Calculated properties

rev-vdW-DF2 run on Sn_Se in free-standing monolayer 2H-WSe₂ finished: q at EF = E_VBM + Eg/2 = 0.00 e
rev-vdW-DF2 run on Au_S in free-standing monolayer 2H-WS₂ finished: q at EF = E_VBM + Eg/2 = 0.00 e